Calculated properties

Within DFT (r2SCAN), HfTiNbGa [P4mm] (lattice parameters set to HfTiNbSn values) is found to have a bulk modulus of 87 GPa. Within DFT (r2SCAN), TiPtGe [P21/m] (lattice parameters set to VPtGe values) is found to have a bulk modulus of 226 GPa. Au4TeSe5 [I4/m] was studied in MACE-MPA-0 (machine-learned potential), where its bulk modulus equals 83 GPa. Ba5Si [P4/mmm] was studied in DFT (PBEsol), where its bulk modulus equals 12 GPa. PdAg4Zn4 [I4/mmm] was studied in DFT (r2SCAN), where its bulk modulus equals 113 GPa. CoPdAs [Pnma] was studied in DFT (PBEsol), where its bulk modulus equals 197 GPa. Ge2Sn2STe3 [Pmmm] was studied in PET-OMAD-S (machine-learned potential), where its bulk modulus equals 51 GPa. Within SevenNet-l3i5 (machine-learned potential), FeIn2SnO6 [R3] is found to have a bulk modulus of 136 GPa. Within SevenNet-l3i5 (machine-learned potential), Ac2SeTeH2 [P-3m1] is found to have a bulk modulus of 51 GPa. Within DFT (PBEsol), CdHgZn2S4 [Pm] is found to have a bulk modulus of 68 GPa. Fr4CuBr3 [Cmmm] was studied in DFT (PBEsol), where its bulk modulus equals 11 GPa. Within MACE-MPA-0 (machine-learned potential), Sc6RuS2 [P-62m] is found to have a bulk modulus of 81 GPa.